Calculated properties

* cubic Ga7Ti [Fm-3m]: optB88-vdW volume 17.4 Å³/atom